crystal, space group, case, method, remark, result
AlAs₃GeMg₂Te, P2₁, -, DFT-HSE06, -, calculated bandgap energy 1.10 eV
ClHoSe, Pmmn, -, DFT-HSE06, 4f levels left out, calculated bandgap energy 3.12 eV
B2 MnNi, Pm3̄m, -, DFT-r2SCAN, -, bulk modulus B0 151 GPa
Ba₂Nb₅O₉, P4/mmm, -, DFT-r2SCAN, -, rigidity modulus 116 GPa; elastic modulus (E) 290 GPa
Li2PO2N, Cmc21, -, DFT-r2SCAN, -, magnetic moment 0.00 μ_B/atom
AlGaGdLuO₆, P1̄, -, DFT-HSE06, -, E_form -3.09 eV/atom
CrO₄₈Ti₂₃, Cm, -, DFT-r2SCAN, -, mean atomic volume 11.8 Å^3/atom
Co₈Re, I4/mmm, (110) surface plane, DFT-r2SCAN, -, E_surf 2.42 J/m2
AlCa₆Si₂, Pnma, -, DFT-r2SCAN, -, mean atomic volume 28.5 Å^3/atom
Pa5Co22Sn3, P3m1, elements: metals, DFT-r2SCAN, -, formation energy E_f of the most favorable swap defect between two different elements -0.40 eV
FeGd₂N₃, Immm, (011) surface plane, DFT-r2SCAN, -, E_surf 1.81 J/m2
B₂Ga₂MoW, Pmmn, (001) surface plane, DFT-r2SCAN, -, work function 3.97 eV
NiPdSi₂, P2₁/m, -, DFT-r2SCAN, -, ρ 6.84 g/cm3; E_compound − E_competing phases 40 meV per atom; density of states at the Fermi level 0.32 per eV per atom
AgAl₁₃Na₂Te₂₀, P1, -, DFT-r2SCAN, -, bulk modulus B0 20 GPa
AlNZr₂, P6₃/mmc, Cu at infinite dilution, DFT-r2SCAN, -, ΔH_sol(Cu) 0.70 eV; solution enthalpy ΔH_sol of Cu at the solid solubility limit 1.17 eV; lattice volume change per dissolved copper atom -1.4 Å3; change in heat of solution ΔH_sol on going from the elemental reference to saturation 0.46 eV
C₄NTi₄W, C2/m, -, DFT-r2SCAN, -, mean atomic volume 10.0 Å^3/atom
BiIrSb, P2₁/c, -, r2SCAN+rVV10, -, rigidity modulus 71 GPa; elastic modulus (E) 177 GPa
CoO₄VZn, Imma, -, r2SCAN+U, -, mean atomic volume 10.5 Å^3/atom
AlLu₂Ni, Fm3̄m, (110) surface plane, DFT-r2SCAN, -, work function 3.63 eV
AlOs₂Ta, Fm3̄m, (211) surface plane, DFT-r2SCAN, -, E_surf 3.53 J/m2
In₂N₇Ti₆, R3̄m, -, DFT-r2SCAN, -, E_form -1.50 eV/atom
HfO₁₂Pb₄Ti₃, R3m, -, DFT-HSE06, -, magnetic moment 0.00 μ_B/atom
BaZn3S4, P3121, (10-12) surface, r2SCAN+rVV10, -, E_surf 0.73 J/m2
O₄SbTl, P2₁/c, (111̄) surface plane, DFT-r2SCAN, -, E_surf 0.89 J/m2